Simulation summary

Formula; Symmetry; Case; Theory; Result; experimental value
Ba5SnO6; -; sheet; GGA-PBE; "mean NN distance 2.405 angstrom; vertical distance between the top and bottom atoms 2.373 angstrom; unit-cell edge length a 4.778 angstrom; cell parameter along the b axis 12.67 angstrom; average distance from the Ba site to its 4 nearest neighbors 2.541 angstrom"; -
AuInSn intermetallic; Amm2, No. 38; +2% uniaxial strain along [001], other dimensions held; r²SCAN; "mean NN distance 2.870 angstrom; min. Au–1NN distance 2.856 angstrom; maximum distance from Au to its first-shell neighbors 2.925 angstrom"; -
TaSnTe4; P-6m2; +3% shear strain between [11-20] and [0001]; rev-vdW-DF2; "mean NN distance 2.942 angstrom; min. Ta–1NN distance 2.809 angstrom; maximum distance from Ta to its first-shell neighbors 2.814 angstrom"; -
VHfCN; R3m, No. 160; +2% uniaxial strain along [1-100], other dimensions held; GGA-PBEsol; "mean NN distance 2.143 angstrom; min. N–1NN distance 2.154 angstrom; maximum distance from N to its first-shell neighbors 2.237 angstrom"; -
Ag3Cu3Al2 intermetallic; Pm, No. 6; on the lattice of Ag3Cu3Sn2; GGA-PBE; "mean NN distance 2.717 angstrom; average distance from the Al site to its 12 nearest neighbors 2.881 angstrom"; -
gallium antimonide (GaSb); -; -; GGA-PBEsol; "mean NN distance 2.647 angstrom; unit-cell edge length a 6.112 angstrom; average distance from the Ga site to its 4 nearest neighbors 2.647 angstrom"; a = 6.094 Å (cubic, 298 K)
WReS2Se2; P-6m2, No. 187; +2.25% biaxial strain in the (0001) plane, other dimensions held; r²SCAN+D3(BJ); "mean NN distance 2.471 angstrom; min. W–1NN distance 2.428 angstrom; maximum distance from W to its first-shell neighbors 2.428 angstrom"; -
NaH6TeO6F; R3, No. 146; -2.4% uniaxial strain along [0001], other dimensions held; GGA-PBE; "mean NN distance 1.202 angstrom; min. F–1NN distance 1.488 angstrom; maximum distance from F to its first-shell neighbors 1.488 angstrom"; -
HfTaCSi; R3m; on the lattice of HfMoCSi; GGA-PBEsol; "mean NN distance 2.306 angstrom; average distance from the Ta site to its 3 nearest neighbors 2.176 angstrom"; -
zinc chromium oxide (ZnCr2O4); I4_1/amd, No. 141; +2.25% biaxial strain in the (001) plane, other dimensions held; GGA-PBEsol; "mean NN distance 1.997 angstrom; min. Cr–1NN distance 1.998 angstrom; maximum distance from Cr to its first-shell neighbors 2.009 angstrom"; -
barium magnesium arsenide (BaMg2As2); P-3m1, No. 164; on the lattice of BaMg2P2; GGA-PBE; "mean NN distance 2.780 angstrom; average distance from the As site to its 4 nearest neighbors 2.665 angstrom"; -
LuAgV4O12; P-1; +1% biaxial strain in the (001) plane, other dimensions held; GGA-PBEsol; "mean NN distance 1.764 angstrom; min. O–1NN distance 1.618 angstrom; maximum distance from O to its first-shell neighbors 2.032 angstrom"; -